Simulation summary

an interstitial fluorine impurity at a Σ5 [001](310) symmetric tilt boundary in RuAl (CsCl structure) (1.18 solute atoms per nm²) was studied in RPBE (remark: not checked against measurements), where its E_seg at the most stable site vs. the same site type in bulk RuAl (negative if bound) equals -2.63 eV.